the gas-phase ligand exchange Cu(iPr-amd) + SiCl4 → CuCl + SiCl3N(C(CH3)(NCH(CH3)2))(CH(CH3)2) (iPr-amd: N,N'-diisopropylacetamidinate) was studied in r²SCAN-D4//ωB97X-D3(BJ) (remark: not checked against measurements), where its enthalpy barrier at 298 K with respect to the free reactants on the singlet potential energy surface equals -10.8 kJ/mol.
Within PBEsol on HSE06 geometries, Au_Si in zinc-blende CSi (3C polytype, charge -1, spin 1, about C3v symmetry, nucleus: Au with 4 C at 2.11 to 2.14 Å, part of the defect and with the most spin) (remark: transition-metal guests' couplings missed their lab check; the ground state is unsure; the orbital term is left out, and may be large) is found to have an A_iso(¹⁹⁷Au) of -28.9 MHz and a gold-197 anisotropic hf parameter b (A∥ = a + 2b) of -8.88 MHz.